Computed values

MnTi2Te6 (C2/m) | r²SCAN+rVV10 | Fermi-level DOS projected onto Mn 3d orbitals (per eV per Mn atom) 0.24 | Fermi-level DOS projected onto Ti 3d orbitals (per eV per Ti atom) 0.58 | Fermi-level DOS projected onto Te 5s orbitals (per eV per Te atom) 0.006 | Fermi-level DOS projected onto Te 5p orbitals (per eV per Te atom) 0.26
Ti5InGa2 (I4/mcm) | DFT (r2SCAN) | Fermi-level DOS projected onto Ti 3d orbitals (per eV per Ti atom) 0.73 | Fermi-level DOS projected onto In 5s orbitals (per eV per In atom) 0.005 | Fermi-level DOS projected onto In 5p orbitals (per eV per In atom) 0.13 | Fermi-level DOS projected onto Ga 4s orbitals (per eV per Ga atom) 0.008 | Fermi-level DOS projected onto Ga 4p orbitals (per eV per Ga atom) 0.13
Y3WB7 (Cmcm) | DFT (r2SCAN) | Fermi-level DOS projected onto Y 4d orbitals (per eV per Y atom) 0.19 | Fermi-level DOS projected onto W 5d orbitals (per eV per W atom) 0.32 | Fermi-level DOS projected onto B 2p orbitals (per eV per B atom) 0.051
Mn3Ir (P2_1/m) | DFT (r2SCAN) | Fermi-level DOS projected onto Mn 3d orbitals (per eV per Mn atom) 0.42 | Fermi-level DOS projected onto Ir 5d orbitals (per eV per Ir atom) 0.32
Ta4GeC2P (P-6m2) | DFT (r2SCAN) | Fermi-level DOS projected onto Ta 5d orbitals (per eV per Ta atom) 0.39 | Fermi-level DOS projected onto Ge 4s orbitals (per eV per Ge atom) 0.017 | Fermi-level DOS projected onto Ge 4p orbitals (per eV per Ge atom) 0.16 | Fermi-level DOS projected onto C 2p orbitals (per eV per C atom) 0.072 | Fermi-level DOS projected onto P 3p orbitals (per eV per P atom) 0.086
Sr2Sn2As2P (C2/m) | r²SCAN+rVV10 | Fermi-level DOS projected onto Sr 4d orbitals (per eV per Sr atom) 0.088 | Fermi-level DOS projected onto Sn 5s orbitals (per eV per Sn atom) 0.12 | Fermi-level DOS projected onto Sn 5p orbitals (per eV per Sn atom) 0.18 | Fermi-level DOS projected onto As 4s orbitals (per eV per As atom) 0.012 | Fermi-level DOS projected onto As 4p orbitals (per eV per As atom) 0.19 | Fermi-level DOS projected onto P 3p orbitals (per eV per P atom) 0.077
Cu2Zn (Cmcm) | DFT (r2SCAN) | Fermi-level DOS projected onto Cu 3d orbitals (per eV per Cu atom) 0.075 | Fermi-level DOS projected onto Zn 3d orbitals (per eV per Zn atom) 0.007
copper diselenide (CuSe2) (Pa-3) | DFT (r2SCAN) | Fermi-level DOS projected onto Cu 3d orbitals (per eV per Cu atom) 0.49 | Fermi-level DOS projected onto Se 4p orbitals (per eV per Se atom) 0.57
YScMgAg (P4mm) | DFT (r2SCAN) | Fermi-level DOS projected onto Y 4d orbitals (per eV per Y atom) 1.23 | Fermi-level DOS projected onto Sc 3d orbitals (per eV per Sc atom) 1.31 | Fermi-level DOS projected onto Ag 4d orbitals (per eV per Ag atom) 0.072
Sc5Ta (Amm2) | DFT (r2SCAN) | Fermi-level DOS projected onto Sc 3d orbitals (per eV per Sc atom) 0.87 | Fermi-level DOS projected onto Ta 5d orbitals (per eV per Ta atom) 0.70
Ti2Ni2Cu (P4/mbm) | DFT (r2SCAN) | Fermi-level DOS projected onto Ti 3d orbitals (per eV per Ti atom) 1.20 | Fermi-level DOS projected onto Ni 3d orbitals (per eV per Ni atom) 0.35 | Fermi-level DOS projected onto Cu 3d orbitals (per eV per Cu atom) 0.21
V2MoF8 (C2/m) | r²SCAN+U | Fermi-level DOS projected onto V 3d orbitals (per eV per V atom) 3.35 | Fermi-level DOS projected onto Mo 4d orbitals (per eV per Mo atom) 0.099 | Fermi-level DOS projected onto F 2p orbitals (per eV per F atom) 0.10